Calculated properties

* 1T-PtS2 (space group P-3m1), +1% biaxial strain in the (10-10) plane: GLLB-SC (remark: doubtful) CBM effective mass 0.32 mₑ
* RbAgC2 (space group P42/mmc, no. 131): DFT-LDA CBM effective mass 0.33 mₑ
* Zn3Al3Si2TaO14 (space group P321, no. 150): GGA-PBEsol CBM effective mass 0.42 mₑ
* Mo4SSe3Te4 (space group Cm, no. 8), shear strain of +1.2% between the [010] and [100] directions: DFT-LDA CBM effective mass 0.56 mₑ
* C10H24As2O4 (space group C2/m, no. 12): rVV10 (remark: doubtful) CBM effective mass 1.59 mₑ
* cubic BaTiO3 (space group Pm-3m), -1.6% biaxial strain in the (001) plane: DFT-LDA CBM effective mass 0.56 mₑ [experiment: unstrained BaTiO3 (P4mm): electron mass = 6.5 m_e]
* SrPb2SnTe3S (space group Pm), +2% uniaxial strain along [100], other dimensions held: HSE CBM effective mass 0.35 mₑ
* KAsS3 (space group Immm, no. 71): mBJ CBM effective mass 1.27 mₑ
* SnC (space group P63mc, no. 186), -1.6% strain applied along the [11-20] axis: GGA-PBEsol CBM effective mass 0.09 mₑ
* C20H8N2S4 (space group P21, no. 4), at 3 GPa: HSE12 CBM effective mass 5.86 mₑ
* GaBN2 (space group P3m1), +2% biaxial strain in the (0001) plane: DFT-LDA CBM effective mass 0.39 mₑ
* Ag2MgSiO4 (space group I-4, no. 82), at 4 GPa: TASK CBM effective mass 0.43 mₑ
* Pb2Mg6Se4Te3S (space group Fmm2, no. 42): PBEsol+D3(BJ) CBM effective mass 0.34 mₑ
* okayamalite (Ca2B2SiO7), -1% strain applied along the [100] axis: GLLB-SC CBM effective mass 0.57 mₑ
* MgTiN2 (space group Pnma): r²SCAN CBM effective mass 0.70 mₑ
* Nb2MoO8 (space group Cmm2), +1% biaxial strain in the (001) plane: SCAN CBM effective mass 1.62 mₑ
* Rb2Ag2SnSe4 (space group C222, no. 21): WC CBM effective mass 0.20 mₑ
* ScB6As7 (space group R3): GFN1-xTB (tight binding) (remark: doubtful) CBM effective mass 3.81 mₑ
* MgSc2S4 (space group R-3m, no. 166), in the unit cell of MgAl2S4: rev-vdW-DF2 (remark: doubtful) CBM effective mass 4.21 mₑ
* K2TiBr4I2 (space group C2/m, no. 12), at 1.5 GPa: r²SCAN (remark: doubtful) CBM effective mass 1.67 mₑ
* Rb2LiAsF6 (space group Fm-3m, no. 225), -1.2% strain applied along the [001] axis: r²SCAN (remark: doubtful) CBM effective mass 1.47 mₑ
* BaSrCuAsO (space group P-1, no. 2): r²SCAN+D4 CBM effective mass 0.74 mₑ
* Ba3As2S8 (space group P-3m1, no. 164), -1.5% equibiaxial strain in (0001): mBJ CBM effective mass 0.44 mₑ
* GaBPAs (space group R3m, no. 160): DFT-LDA CBM effective mass 0.30 mₑ
* FrCrTe2 (space group R-3m, no. 166): TASK CBM effective mass 0.26 mₑ
* SnClF3 (space group Cmcm, no. 63), at 3 GPa: MS0 CBM effective mass 0.53 mₑ
* rhombohedral S (space group R-3), +2.25% biaxial strain in the (0001) plane, other dimensions held: r²SCAN CBM effective mass 1.39 mₑ
* Rb3KIn4As4H4 (space group R3m, no. 160): GGA-PBEsol CBM effective mass 0.08 mₑ
* ordered Sn0.1Ge0.1Si0.8 (space group Imm2, no. 44): r²SCAN CBM effective mass 0.27 mₑ
* BeZn3S4 (space group P-43m, no. 215): AK13 CBM effective mass 0.36 mₑ
* HfGeO4 (space group Cmmm): GGA-PBEsol CBM effective mass 0.34 mₑ
* GeGaSbSe (space group P3m1): r²SCAN+D3(BJ) CBM effective mass 0.17 mₑ